Simulation summary

Lu3Pd2Ga9 (Immm), (001) surface by PBEsol -> work function 3.76 eV
Nb3P (P42/n), (001) surface by r²SCAN -> work function 4.11 eV
monoclinic Sc₄ZrO(331) slab (C2/c, monoclinic) by r2SCAN+rVV10 -> work function 3.17 eV
rhombohedral Ba₄O₃(0001) slab (R-3m, rhombohedral) by r2SCAN+rVV10 -> work function 3.52 eV
NiAgSn2 (P-3m1), (01-11) surface, no spin by r2SCAN+rVV10 -> work function 4.44 eV
VIr2Al8 (Immm), (010) surface by r²SCAN -> work function 3.57 eV
tetragonal Hf₂TiSi₂(221) slab (P4/mbm, tetragonal) by PBEsol -> work function 4.10 eV
Nb2Se (C2/m), (001) surface by r2SCAN+rVV10 -> work function 3.64 eV
hexagonal BaAu₂(10-11) slab (P6/mmm, hexagonal) by r²SCAN -> work function 2.83 eV
tetragonal CsPt₄Ge₄(130) slab (I4/m, tetragonal) by r²SCAN -> work function 3.66 eV
rhombohedral Hf₄C₃(0001) slab (R-3m, rhombohedral) by r²SCAN -> work function 4.82 eV
orthorhombic WFeB(102) slab (Pnma, orthorhombic) by r²SCAN -> work function 4.90 eV